Computed values

According to PBEsol, SnPt4Ca2Si3 (P-4m2, No. 115) has a density of states within about 0.4 eV of the Fermi level of 0.425 states/eV per atom.

According to BLYP, Zr15C11NO3 (Cm, No. 8) has a density of states within about 0.4 eV of the Fermi level of 0.309 states/eV per atom.

At the r²SCAN+SOC level, a neutral gold vacancy defect in Cu7Au (Fm-3m, No. 225) (32-atom cell) shows a density of states within about 0.4 eV of the Fermi level of 0.304 states/eV per atom.

According to r²SCAN+D4, hexagonal Sb2Te (P-3m1) has a density of states within about 0.4 eV of the Fermi level of 0.150 states/eV per atom.

At the r²SCAN+rVV10 level, Ni substituting for Cu in BaCu2Si (R-3m) (1 in 16) shows a density of states within about 0.4 eV of the Fermi level of 0.421 states/eV per atom.

At the HSE06 level, AlRu4Ta3 (P4/mmm, No. 123) shows a density of states within about 0.4 eV of the Fermi level of 0.369 states/eV per atom.

According to rVV10, MnCuO2F2 (Cmmm, No. 65) has a density of states within about 0.4 eV of the Fermi level of 0.548 states/eV per atom, a spin polarisation near the Fermi level of 53.93 % and a largest spin moment on one atom of 2.526 μB.

According to rVV10, a substitutional sulfur impurity at the tellurium site (next to 1 Ti and 2 Zr) in TiZrTe4 (P2/m, No. 10) (1 in 16) has a density of states within about 0.4 eV of the Fermi level of 0.483 states/eV per atom.

According to PBEsol, a substitutional zinc impurity at the silicon site in A15 W3Si (1 in 8) has a density of states within about 0.4 eV of the Fermi level of 0.427 states/eV per atom.

According to r2SCAN, Al2InNiRh2Hf3 (Cm, No. 8) has a density of states within about 0.4 eV of the Fermi level of 0.449 states/eV per atom.

According to PBEsol, Zn3Nb (P-6m2, No. 187) has a density of states within about 0.4 eV of the Fermi level of 0.560 states/eV per atom.

According to r²SCAN+SOC, Ir3Nb (Pm-3m, No. 221) has a density of states within about 0.4 eV of the Fermi level of 0.398 states/eV per atom.

At the rev-vdW-DF2 level, the neutral hydrogen interstitial in AlCuPtTi (F-43m, No. 216) (32-atom cell) shows a density of states within about 0.4 eV of the Fermi level of 0.358 states/eV per atom.

At the HSEsol level, a substitutional zinc impurity at the aluminum site in AlCu7 (Fm-3m, No. 225) (1 in 4) shows a density of states within about 0.4 eV of the Fermi level of 0.218 states/eV per atom.

At the PBEsol level, CoTiGe (Pnma, No. 62) shows a density of states within about 0.4 eV of the Fermi level of 0.769 states/eV per atom.

According to HSE06, a substitutional mercury impurity at the gallium site (3-fold site) in AlGa2N2P (P63mc, No. 186) (25% Hg) has a density of states within about 0.4 eV of the Fermi level of 0.137 states/eV per atom.

According to N12, a substitutional chlorine impurity at the tellurium site in Pd7MgAs2Te2 (I4/mmm, No. 139) (1 in 4) has a density of states within about 0.4 eV of the Fermi level of 0.451 states/eV per atom.

According to r²SCAN+SOC, a neutral antimony vacancy defect (next to 10 Ti) in ZnTi10Sb5 (C2, No. 5) (32-atom cell) (remark: doubtful: the average over energy may be far from the value at the Fermi level itself, and can even change the other way) has a density of states within about 0.4 eV of the Fermi level of 0.902 states/eV per atom.

According to HSE06, a neutral gold-on-silver antisite defect (site 3 of 7) in In2Ag7Au3 (P3m1, No. 156) (48-atom cell) has a density of states within about 0.4 eV of the Fermi level of 0.281 states/eV per atom.

According to HSE06, Sn3Y10As3 (P-62m, No. 189) has a density of states within about 0.4 eV of the Fermi level of 0.544 states/eV per atom.

According to r2SCAN, a neutral manganese vacancy defect in GaNiRhMn (F-43m, No. 216) (32-atom cell) has a density of states within about 0.4 eV of the Fermi level of 0.319 states/eV per atom, a spin polarisation near the Fermi level of 24.98 %, a net spin moment of the cell of 34.1 μB and a largest spin moment on one atom of 3.852 μB.

At the TM level, Ir substituting for Pt in PtPd6Au (P4/mmm) (1 in 4) shows a density of states within about 0.4 eV of the Fermi level of 1.518 states/eV per atom.

According to HISS, a substitutional tin impurity at the indium site in InZnAg (P3m1, No. 156) (1 in 9) has a density of states within about 0.4 eV of the Fermi level of 0.280 states/eV per atom.

According to rev-vdW-DF2, HfSeTe (Cm, No. 8) has a density of states within about 0.4 eV of the Fermi level of 0.211 states/eV per atom.